Computed values

the aqueous equilibrium [Ta(C2H3O2)(OH)5]⁻ ⇌ [TaO(C2H3O2)(OH)4]²⁻ + H⁺, ligand, in any protonation state: acetate
functional: r²SCAN-D4/SMD//B3LYP-D4 with 12 explicit outer waters
remark: the same calculation in ωB97M-V/SMD missed its lab check; the method's mean absolute error on like measurements is 2.6 log units
negative base-10 logarithm of the acid dissociation constant at 25 °C: 7.5